Computed values

DFT (PBEsol) predicts that a neutral Yb vacancy in YbNiC2 (Amm2) (32-atom cell) (remark: 4f moments left out) has a DOS within ~0.4 eV of EF of 0.344 states/eV per atom, a total spin moment per cell of 0.000 μ_B and a maximum atom-resolved spin moment of 0.000 μ_B.

HSE12s predicts that WPd6Zn (P4/mmm) has a DOS within ~0.4 eV of EF of 0.274 states/eV per atom.

r2SCAN meta-GGA predicts that a neutral Pd-on-Ni antisite (Pd(Ni)) (next to 12 Ni) in PdNi7 (Fm-3m) (32-atom cell) has a DOS within ~0.4 eV of EF of 1.165 states/eV per atom, a near-EF spin polarization of -75.05 %, a total spin moment per cell of 22.86 μ_B and a maximum atom-resolved spin moment of 0.851 μ_B.

r²SCAN+D3(BJ) predicts that a neutral N interstitial defect (N(i)) in La2PtGa (P2_1/m) (32-atom cell) has a DOS within ~0.4 eV of EF of 0.816 states/eV per atom.